Computed values

According to r2SCAN, SrPd5 [P6/mmm, hexagonal] has a shear modulus of elasticity of 49 GPa and a modulus of elasticity in tension of 130 GPa.